Simulation summary

Formula; Space group; Case; Functional; Remark; Result
Ba₄Ge₂O; P2₁/m; -; r²SCAN; -; mean density of states in a window of roughly ±0.4 eV centred on EF 0.287 states/eV per atom
copper mercury gallium sulfide (CuHg₂GaS₄); I-4; -; BEEF-vdW; -; B0 55 GPa
strontium palladium silicide (SrPd₄Si₄); -; (100) film, about 8 Å thick (on the ordered crystal's own axes), with Pt for the outermost Pd; HSE06; -; WF 4.4 eV
S₄Se₄Sn₃Ti; Pm; Sᵢ[0] defect, 24-atom cell, from the pure elements; HSE06+D3(BJ); doubtful: it includes the strain energy of another functional's geometry; defect formation enthalpy ΔHf 0.3 eV
Ti-V-Cr-Mn compound TiVCrMn; P4mm; (110) surface, 10.2 Å film; HSE12s; doubtful: it includes the strain energy of another functional's geometry; surface energy σ 2.9 J/m2
Co2Pd2Ni5; C2/m; -; HSE06; doubtful: the cell isn't fully relaxed; formation energy per atom -0.2 eV/atom
Ru-Ir-Co compound Ru₂IrCo₂; R3m; -; PET-OMat-S (machine-learned potential); -; "C44 131.8 GPa; νH 0.235"
Ru2PdNi3GeSi2; Amm2; -; OFR2; -; "mean density of states in a window of roughly ±0.4 eV centred on EF 0.589 states/eV per atom; excess enthalpy over a mechanical mixture of P-62m Pd₃Ni₃GeSi₂ and P-62m Ru₃Ni₃GeSi₂ 23.00 meV/atom"
BBaPRu₂; I4mm; -; PET-OMAD-S (machine-learned potential); -; B0 89 GPa
MgCd2ZnSe4; P3m1; -; HISS; -; "calculated maximum gap around the Fermi energy 2.336 eV; calculated energy separation between the highest filled and lowest empty states 2.336 eV"
strontium calcium germanide (SrCaGe); P-62m; -; r2SCAN+D3(BJ); doubtful: the gap is so narrow that the bands may be crossed or inverted; calculated energy gap 0.0 eV
ordered Zr₀.₂Ti₀.₈; C2/m; Sc_Ti defect, 1 in 24; r²SCAN; -; "length of lattice vector a 9.430 Å; unit-cell edge length b 4.190 Å; c-axis length 6.676 Å; ⟨dNN⟩ (dopant site, 12-fold coordination) 3.038 Å; relative change in volume per atom 1.150 %"
cesium chloride (CsCl₂); I4/mmm; (110) surface, 10.0 Å film; r²SCAN; -; IP 6.1 eV
hexagonal Mn3Ge; P63/mmc; Be substituting for Ge, 1 in 6; r2SCAN+rVV10; -; substitution energy E_sub 0.8 eV
calcium tin sulfide (CaSn₃S₄); Cmmm; As_S defect (next to 2 Ca and 4 Sn), 1 in 16; PBEsol; -; substitution energy E_sub 1.4 eV
FrCoF3; P63/mmc; -; r2SCAN+rVV10; -; maximum atom-resolved spin moment 2.669 μB